Simulation summary

rev-vdW-DF2 gives the surface reaction HCN_ads → CN_ads + H_ads on single-crystal Rh(100) (remark: this method missed its lab check) an activation energy from the adsorbed reactant of 0.63 eV and an E_TS − E(gas-phase reactant) of -1.57 eV. rev-vdW-DF2 gives the reaction CH3CH(CH3)OH* → CH3CH(CH2)OH* + H* on Ir(111) precovered with 1.9 (MeCp) per nm² (1.61 nm² cell) (remark: this method missed its lab check on clean surfaces' barriers) an activation energy from the adsorbed reactant of 0.78 eV. RPBE//rev-vdW-DF2 gives the elementary step AlHCl* → AlCl* + H* on the Al/Cu-terminated θ-CuAl2(101) surface an activation energy from the adsorbed reactant of 0.27 eV. rev-vdW-DF2 gives HCOOH* → CHOH* + O* on Mo(321) precovered with 2.7 CH2CHCH2/nm² (surface cell area 1.11 nm²) (remark: this method missed its lab check on clean surfaces' barriers) an activation energy from the adsorbed reactant of 0.21 eV, a reverse activation energy relative to the separately adsorbed products of 1.23 eV and a ΔE_a,app (covered − clean), with gas-phase reference states of -0.06 eV. RPBE//rev-vdW-DF2 gives the reaction Ru(chd)(CO)3* → Ru(chd)(CO)2* + CO* on Ru(10-15) precovered with 1.2 chd per nm² (1.69 nm² cell, chd: 1,3-cyclohexadiene) (remark: an adsorbed state may be short-lived) an activation energy from the adsorbed reactant of 0.40 eV.